crystal; method; remark; result
P63/mmc Be(0001) on I-42d ZnCN2(110), fit 2; r2SCAN+rVV10; this method failed a lab check: work of separation; work of separation 0.661 J m⁻²
Er (0001)/SrS (100) junction; r2SCAN+rVV10; -; "shortest distance across the interface 2.75 Å; dipole potential step across the interface 1.37 eV"
ScGe/Ge (001) interface; DFT-r2SCAN; -; γ_int 0.795 J m⁻²
SrHg (100)/CaH2 (011) junction; r2SCAN+rVV10; -; "shortest distance across the interface 2.01 Å; dipole potential step across the interface 0.876 eV"